| formula | space group | case | theory | remark | result |
|---|---|---|---|---|---|
| Mg_Mo in Mo(110) (site depth 4.4 Å) | - | - | RPBE on rescaled rev-vdW-DF2 geometries | the same calculation in rev-vdW-DF2 missed its lab check on pure metals | substitution energy (Mg taken from solid Mg, Mo returned to solid Mo) 0.75 eV |
| an isolated pair of neutral Ar and Cs atoms | - | lowest electronic state found, relative to the separate atoms | scalar-relativistic ωB97M-V | not checked against measurements | interaction energy (2 Å apart) 8.162 eV; interaction energy (2.2 Å apart) 4.366 eV; interaction energy (2.4 Å apart) 2.283 eV; interaction energy (2.6 Å apart) 1.166 eV; interaction energy (2.8 Å apart) 0.583 eV; interaction energy (3 Å apart) 0.288 eV |
| gas-phase dissociative electron attachment e⁻ + SiCpCl2 → SiCpCl + Cl⁻ | - | - | B2GP-PLYP-D3(BJ)//ωB97X-D3(BJ) | not checked against measurements | thermochemical threshold energy at 0 K -0.98 eV |
| hexagonal Ti3Rh2In3 | P-62m | r2SCAN-relaxed structure | hybrid DFT (HSE06) | - | ballistic conductance per area (across the (0001) plane) 0.296 ×10¹⁵ S/m²; ballistic conductance per area (across the (10-10) plane) 0.142 ×10¹⁵ S/m²; ballistic conductance per area (across the (11-20) plane) 0.139 ×10¹⁵ S/m²; ballistic conductance per area (across the (10-11) plane) 0.276 ×10¹⁵ S/m² |
| Si(100)(2×1)-H, one H atop each dimer atom | - | etch step (*O)2(*SiH)SiH + H(g) → (*O)(*SiH)SiH2 + *O• (H• breaking the Si-O back bond, from the Si side; O inserted in two of its back bonds), surface area of 1.18 nm² per cell | RPBE//r2SCAN+rVV10 | not checked against measurements; other bonds change too | reaction energy (from the separated reactants to the product) -1.58 eV |
| clean Si(001)-(2×1) | - | reaction C (second layer) + Si (top layer) → C (top layer) + Si (second layer) (direct exchange between the top two layers; the two bonded atoms swap places directly, with no adatom or vacancy to help), A = 2.36 nm² per surface cell | HSE06-D3(BJ)//r2SCAN+rVV10 | not checked against measurements; a bare dimer is flat rather than buckled in some state; a structure isn't fully relaxed; its electronic state is in doubt | activation barrier (from an intermediate) 1.91 eV; reverse barrier (from an intermediate) 2.39 eV; overall barrier (largest rise from any state to a later one) 2.01 eV |
| gaseous ZrS | - | name: zirconium monosulfide | binary-encounter-Bethe (BEB) theory on Hartree-Fock orbitals with an ωB97M-V threshold | not checked against measurements; its ionization threshold is unsure; Hartree-Fock's electronic state may differ from DFT's; a ground state's spin is unsure; spin-contaminated | total electron-impact ionization cross section at 50 eV 11.3 Å²; total electron-impact ionization cross section at 70 eV 10.9 Å²; total electron-impact ionization cross section at 100 eV 9.88 Å²; total electron-impact ionization cross section at 200 eV 7.17 Å²; total electron-impact ionization cross section at 500 eV 3.96 Å²; total electron-impact ionization cross section at 1000 eV 2.34 Å² |
| non-crystalline InGaZnO4 | - | Ga atom (bonded to 4 O; 3.42 Å from the defect) at an O vacancy holding one H (charge -1; as H on metal; the missing O was bonded to 1 In and 3 Zn; nearest metals In at 1.4 Å, Zn at 2.2 Å, Zn at 2.4 Å, Zn at 3.0 Å and In at 3.2 Å) | DFT (r2SCAN) | such values missed their lab check; a learned potential made the glass; metals trap two of the electrons, and in HSE06 such forms are almost never as stable as charge +1; includes a lasting rearrangement of the glass | quadrupole coupling C_Q of ⁷¹Ga 9.5 MHz; field-gradient asymmetry η 0.12 |
| CH3C(CH)CHC(CH2)CH3(ads) → CH3C(CH)CHC(CH)CH3(ads) + H(ads) on the Ru(10-15) surface | - | - | rev-vdW-DF2 | not checked against measurements | reaction energy (each species adsorbed separately) -0.36 eV |
| Si DB (back bonds: 2 Ge, 1 O) near the HfO2/SiO2/Si0.75Ge0.25(001) interface (Si0.75Ge0.25 pseudomorphic to Si) | - | 0.4 Å into the Si0.75Ge0.25 from interface 4, the lower (001) face of Si0.75Ge0.25 against SiO2, total charge 0, reaction: Si-H + H2O → Si-OH + H2 | r2SCAN+rVV10 | one path at one site in one model; not checked against measurements | forward barrier 2.44 eV |
| wurtzite Al0.83Sc0.17N doped with 4.17% Lu on the cation sites | - | fully relaxed, single Al38Sc8Lu2N48 SQS | r2SCAN+rVV10 | this method missed its lab check | optical permittivity perpendicular to c 4.71; optical permittivity along c 4.90 |
| hexagonal NbSi2 | P6222 | Pt-on-Si substitution | r2SCAN + defect scattering theory | not checked against measurements | residual resistivity in the dilute limit (averaged over directions) 67.5 μΩ cm per at.%; residual resistivity in the dilute limit (along a) 75.4 μΩ cm per at.%; residual resistivity in the dilute limit (along c) 51.7 μΩ cm per at.% |